Simulation summary

compound  case  functional  remark  O–Si separation at the saddle point for the bond that forms [Å]  C–N separation at the saddle point for the bond that forms [Å]  dTS(Si–N) of the bond cleaved in the reaction [Å]  lower bound on ν_imag of the transition state [cm^-1]
a-Si3N4 surface bearing 4.3 NH2 groups and 4.3 NH groups per nm²  reaction Ru(chd)(CO)3 → RuC9H8O3(NH2)* (in which the surface's Si-N bond parts, with what it took from the surface in brackets; Ru(chd)(CO)3 = tricarbonyl(1,3-cyclohexadiene)ruthenium), 1.16 nm² cell  r2SCAN+rVV10  one patch of a glass that a learned potential made; the slab has a lower form  2.27  1.54  1.96  176